| Formula | Space group | Method | Result |
|---|---|---|---|
| KLu5Se8 | C2/m | r²SCAN+rVV10 | formation energy -2.04 eV atom⁻¹ |
| Cd2 O6 Sc1 Ta1 | P2$_1$/c | r²SCAN | Cd 4d orbital occupancy per atom 10; barycentre of the filled part of the Cd 4d band referenced to the valence band edge E$_v$ -6.34 eV; Sc 3d orbital occupancy per atom 1.2; barycentre of the filled part of the Sc 3d band referenced to the valence band edge E$_v$ -2.63 eV; Ta 5d orbital occupancy per atom 2.4; barycentre of the filled part of the Ta 5d band referenced to the valence band edge E$_v$ -3.52 eV |
| Ca7 N9 Nb1 Si2 | P2$_1$/m | r²SCAN | energy separation between the two highest valence bands 0.01 eV |
| Ba2 Se4 Zr1 | I4/mmm | r²SCAN+rVV10 | electric field gradient V$_{zz}$ at Ba -4.48 ×10²¹ V/m²; asymmetry parameter of the electric field gradient at Ba 0.00; absolute value of eQV_zz/h at the barium nucleus 25.6 MHz; highest Ba NQR frequency 12.8 MHz; electric field gradient V$_{zz}$ at Zr -0.65 ×10²¹ V/m²; asymmetry parameter of the electric field gradient at Zr 0.00 |